Calculated properties

[r2SCAN] B at a Σ = 11 (332)[1-10] symmetric tilt GB in body-centred cubic W, area per solute atom of 0.94 nm² (remark: this method missed its lab check): lowest segregation energy, referenced to an interstitial site in bulk W (negative values favour segregation) = -2.97 eV
[PBEsol on r2SCAN+rVV10 geometries] polar Pca2_1 Hf₀.₅Zr₀.₅O₂(001) slab between the (110) faces of two tungsten electrodes shorted together, 8 cation planes thick, ordered alloy, bcc W strained to fit the film, single domain, polarization counted from cubic fluorite, with Si in place of all the outermost cations at its top interface, polarized away from the top interface (remark: not checked against measurements; an interface reacted): Φn(top interface) − Φn(stoichiometric top interface) = 0.31 eV
[transition-state theory on HSE06-D3(BJ)//r2SCAN+rVV10 with a CCSD(T) cluster correction] non-crystalline SiO₂ bearing 4.1 fluorine atoms per nm², etch step (*O)2SiF2 + H2O(g) → (*O)SiF2(OH) + *OH (H2O breaking the Si-O back bond; once the site has reacted with 1 HF), cleavage of the 1.60 Å bond of the Si initially coordinated by F at 1.56 and 1.57 Å and O at 1.60 and 1.60 Å, cell area 1.45 nm² (remark: r2SCAN+rVV10 missed its lab check on barriers; one patch of a glass that a learned potential made; one site of one small amorphous model; the surface is metastable, as it has a lower form): log10 of the reaction rate per free site in s⁻¹ from the gas phase at 1 Torr and 25 °C = -13.5, log10 of the reaction rate per free site in s⁻¹ from the gas phase at 1 Torr and 250 °C = -6.9, log10 of the reaction rate per free site in s⁻¹ from the gas phase at 1 Torr and 600 °C = -3.2, log10 of the rate constant in s⁻¹ for reaction from the adsorbed state at 25 °C = -8.7, log10 of the rate constant in s⁻¹ for reaction from the adsorbed state at 250 °C = 0.2, log10 of the rate constant in s⁻¹ for reaction from the adsorbed state at 600 °C = 4.9
[DD-PBE0 on HSE06 geometries] monoclinic hafnium(IV) oxide (space group P2₁/c), Pb_Hf, charge +1, spin 1/2, about C1 symmetry, nucleus: Hf with 7 O at 2.04 to 2.21 Å, 2.14 Å from the atom with the most spin (remark: the isotropic part lacks core polarization): isotropic component of the ¹⁷⁷Hf hyperfine tensor = -18.1 MHz, ¹⁷⁷Hf dipolar HFC A_dip (A∥ = A_iso + 2A_dip) = -0.72 MHz
[r2SCAN+rVV10] B1-phase AlN with Sr occupying 4.17% and Ti occupying 4.17% of cation sites, σ = 0, single SQS configuration, Al₄₄Sr₂Ti₂N₄₈ (remark: this method missed its lab check): total energy difference with respect to the wurtzite phase = 357.6 meV per formula unit
[HSE06 on r2SCAN geometries] amorphous indium-gallium oxide (2:1 In:Ga), In atom (bonded to 5 O; 3.82 Å from the defect) at an O vacancy holding one H (charge -1; as H on metal; the missing O was bonded to 2 In and 1 Ga; nearest metals In at 1.9 Å, In at 2.0 Å, Ga at 2.8 Å, In at 3.4 Å and In at 3.4 Å) (remark: such values missed their lab check, which had only other elements; a learned potential made the glass; it may ionize in a larger cell; metals trap two of the electrons, and in HSE06 such forms are almost never as stable as charge +1; includes a lasting rearrangement of the glass; the sign means little, as η is near 1): ¹¹⁵In C_Q = -249 MHz
[r2SCAN+rVV10] uncovered (111) face of iridium, band of the symmetric Ta-Cl stretch of Cl bonded to Ir and Ta (one mode per cell) at the reacting site after the step TaCl5 → TaCl4* + Cl*, lateral cell size 1.0 nm² (remark: such values missed their lab check in r2SCAN+rVV10; the product may have lower forms): harmonic normal-mode frequency = 309 cm-1
[HSE06 on r2SCAN geometries] amorphous 5:1:6 indium-gallium-zinc oxide, O atom (bonded to 2 In and 2 Zn; 2.97 Å from the defect) at interstitial H (charge -1; as H on metal; nearest metals Zn at 1.6 Å, Zn at 1.9 Å, In at 2.0 Å, Zn at 2.2 Å and In at 3.4 Å) (remark: such values missed their lab check; a learned potential made the glass; usually not the lowest form at this charge): ¹⁷O C_Q = 4.54 MHz
[r2SCAN molecular dynamics] initially bare TiN(100), then modified (added F: 2.8 per nm²), recoil ejection of TiF from the surface, kick along the outward normal to the group TiF as a whole, which has 5 Ti-N bonds to the surface and whose Ti lies 1.82 Å below the highest atom, 0.71 nm² cell at 0 K, one trajectory after a recoil of 8.526 eV: magnetic moment enclosed by the atom-centred spheres of the TiF at a simulation time of 10.35 fs = 0.00 μB, magnetic moment enclosed by the atom-centred spheres of the TiF at a simulation time of 22.29 fs = 0.71 μB, magnetic moment enclosed by the atom-centred spheres of the TiF at a simulation time of 35.94 fs = 1.24 μB, magnetic moment enclosed by the atom-centred spheres of the TiF at a simulation time of 55.16 fs = 1.66 μB, magnetic moment enclosed by the atom-centred spheres of the TiF at a simulation time of 77.61 fs = 1.82 μB, magnetic moment enclosed by the atom-centred spheres of the TiF at a simulation time of 111.3 fs = 1.92 μB
[B2GP-PLYP-D3(BJ)//ωB97X-D3(BJ)] gas-phase dissociative electron attachment e⁻ + CrO2(NEtMe)2 → CrO(NEtMe)2⁻ + O (remark: not checked against measurements; the double hybrid and the other functionals disagree): thermodynamic threshold (T = 0 K) = 5.75 eV
[r2SCAN] amorphous In-Ga-Zn oxide (In:Ga:Zn = 3:2:1), O atom (bonded to 1 In and 2 Ga; 3.70 Å from the defect) at interstitial H (charge -1; as a hydroxyl; nearest metals Ga at 2.4 Å, In at 2.8 Å, Zn at 2.9 Å, Zn at 3.0 Å and Ga at 3.6 Å) (remark: such values missed their lab check; a learned potential made the glass; it may ionize in a larger cell; metals trap two of the electrons, and in HSE06 such forms are almost never as stable as charge +1; includes a lasting rearrangement of the glass): ¹⁷O C_Q = 6.39 MHz, EFG asymmetry parameter η = 0.47
[HSE06 on r2SCAN geometries] amorphous gallium-zinc oxide (1:2 Ga:Zn), O atom (bonded to 4 Zn at 1.91 to 2.03 Å), quenched structure 7, no defects (remark: such values missed their lab check; a learned potential made the glass): ¹⁷O C_Q = -2.44 MHz
[r2SCAN] Mo(110)/m-HfO₂(010)/Mo(110) MIM structure with 5.6 added oxygen atoms per nm², O atom (bonded to 1 Hf at 1.97 Å and 2 Mo at 2.03 to 2.09 Å; 3.4 Å from the defect's centre; 1.3 Å outside the electrode's outer plane) at Y on Hf's site (3.0 Å into the monoclinic HfO2(010) from the electrode's outer plane) in a stack (remark: one small model of the interface; atoms move off their sites): topological (Bader) charge of O in the ground state = -1.28 e
[ωB97X-D3(BJ)] reactant-side complex (gas-phase ligand exchange, RhCl₃ + SiH(CH₃)₃ → RhHCl₂ + SiCl(CH₃)₃), spin-zero state: Si–Cl distance (bond formed in the reaction) = 3.33 angstrom, MBO of the Si–Cl bond that forms in the reaction = 0.00
[r2SCAN on HSE06 geometries] rock-salt magnesium monoxide, Ti_Mg-V_Mg pair, charge +1, spin 1/2, about Cs symmetry, nucleus: Mg with 6 O at 2.01 to 2.23 Å, 2.23 Å from the atom with the most spin (remark: HSE06, which gave the structure, may spread the hole too far; the isotropic part lacks core polarization): isotropic part of the ²⁵Mg hyperfine tensor = 4.29 MHz, axial component b of the ²⁵Mg hyperfine tensor (A∥ = A_iso + 2b) = -0.59 MHz
[DD-PBE0 on HSE06 geometries] baddeleyite (zirconium(IV) oxide), Bi_Zr, charge 0, spin 1/2, about C1 symmetry, nucleus: O with 2 Zr at 2.05 to 2.14 Å and 1 Bi at 2.13 Å, 2.13 Å from the atom with the most spin (remark: this charge is never the stable one): ¹⁷O A_iso = -44.7 MHz, uniaxial hyperfine constant b of the oxygen-17 nucleus (A∥ = a + 2b) = -18.1 MHz, ¹⁷O quadrupole coupling constant = -4.12 MHz, net unpaired spin inside the atomic Voronoi polyhedron = 0.107 electrons
[r2SCAN ΔSCF on r2SCAN+rVV10 geometries] clean C54 TiSi₂(001) surface, Br atom (bonded to Ti of the surface; one of 2 alike) of reacted SiBr4 (split into Br2Si (on Si and Ti) and 2 × Br (on Ti)), 0.64 nm⁻² coverage (remark: not checked against measurements; the thin slab distorts; the surface is metastable, as it has a lower form; other products may be lower): ΔBE(Br 3d5/2) vs. Br bonded to Si in SiBr₄(g) (adsorbate-free surface work function Φ added) = -4.45 eV, Br 3d5/2 BE shift, initial-state part (adsorbate-free surface WF added, reference: Br bonded to Si in gas-phase SiBr₄) = -1.87 eV, electronic relaxation part of the work-function-corrected bromine 3d5/2 XPS shift vs. Br attached to Si in SiBr₄ vapour (Φ of the adsorbate-free surface added) = -2.58 eV
[HSE06 on r2SCAN geometries] amorphous indium-gallium oxide (1:2 In:Ga), O atom (bonded to 2 In and 1 Ga at 1.82 to 2.17 Å), quenched structure 5, no defects (remark: such values missed their lab check; a learned potential made the glass): ¹⁷O C_Q = 5.67 MHz
[r2SCAN] tetragonal TiTaN₂ (space group I4₁/amd), vacancy-mediated Pd diffusion, alloy with ordered site occupancy, diffusing atom at a N lattice site, forming a pair with a missing N atom (remark: not checked against measurements; activation energies built on it missed their lab check): migration energy along [010] = 2.79 eV, upper bound on the barrier to 3D long-range migration, Em = 2.84 eV, energy of the highest solute–vacancy exchange transition state above the lowest-energy solute–vacancy pair = 1.74 eV
[HSE06 on r2SCAN geometries] amorphous 3:1:1 indium-gallium-zinc oxide, O atom (bonded to 4 In; 3.13 Å from the defect) at an O vacancy (charge 0; the missing O was bonded to 2 In and 1 Ga; nearest metals In at 1.4 Å, Ga at 1.8 Å, In at 2.9 Å, In at 3.3 Å and Zn at 3.5 Å) (remark: such values missed their lab check; a learned potential made the glass; includes a lasting rearrangement of the glass): ¹⁷O C_Q = 2.50 MHz
[LAK on r2SCAN geometries] In2O3 (Ia-3) with Re on 3.12% of the In sites (9.5×10²⁰ cm⁻³), periodic array of neutral dopants, site beside 6 O, at the undoped r2SCAN lattice, site symmetry -3, no spin-orbit coupling (remark: not checked against measurements; one dopant per cell can't show mixed charge states): free-electron density normalized to the dopant density (n/N_dop) = 1
[optB86b-vdW on r2SCAN geometries] trigonal tungsten hemicarbide (space group P-31m), vacancy-mediated Cr diffusion, occupying the W lattice site, associated with a missing W atom (remark: the same calculation in r2SCAN missed its lab check): activation energy of diffusion at a fixed vacancy concentration = 2.28 eV
[LAK on r2SCAN geometries] amorphous indium-zinc oxide (1:5 In:Zn), Zn atom (neighbours O at 1.91, 1.95, 1.98 and 2.02 Å; nearest metal Zn at 2.66 Å; 3.19 Å from the defect) at an O vacancy (charge +2; the missing O was bonded to 2 In and 2 Zn; nearest metals In at 2.2 Å, Zn at 2.2 Å, In at 2.4 Å, Zn at 2.5 Å and Zn at 3.2 Å) (remark: such values missed their lab check; a learned potential made the glass; the structure isn't a minimum in HSE06): ⁶⁷Zn quadrupole coupling constant (C_Q) = 23.1 MHz, EFG asymmetry parameter η = 0.56
[r2SCAN] β-trisilicon tetranitride (space group P6₃/m), Au_Si, defect charge of -3 (remark: such values missed their lab check; the frozen core may make Si's shifts 10 to 20% too large): ΔEB(Si 2p) w.r.t. perfect bulk (initial-state approx., 1 atom, 3.4 Å from defect center) = -2.06 eV, ΔEB(Si 2p) w.r.t. perfect bulk (initial-state approx., 1 atom, 3.5 Å from defect center) = -2.11 eV